HSE06 (VASP, free layers: 2, layers: 4) predicts that O on the Pt(111)-supported Ti monolayer with an interlayer of Ir (slab strained by +0.6%) has an O adsorption energy at 1/4 ML coverage of -7.30 eV and a work function change at 1/4 ML of 0.44 eV.
r2SCAN gives a Σ7 twist (111) grain boundary in Cu with its roomy atom taken out and S for its tight atom an excess volume of 0.630 Å and a specific resistance of 0.407 fΩ m².
r2SCAN predicts that Al for Si in plane 4 (site 4, with 4 Si as neighbours) at a contact of amorphous Ti0.50Si0.50 on Si, sample 9 has a volume change on adding the dopant of 1.48 Å^3, an energy left over after taking out the dopant atom of 0.0014 eV and an abs(ΔV) remaining after removal of the dopant of 0.28 Å^3.
r2SCAN (VASP, relaxed, force limit: 0.01) gives the Si/amorphous Ti0.50Si0.50 interface (sample 14) with B in place of Si at site 3 of layer 1 (neighboring atoms: 4 Ti and 2 Si) a segregation energy relative to the bulk of 0.52 eV, a change in electron Schottky barrier height of 0.150 eV and a volume change on adding the dopant of -2.17 Å^3.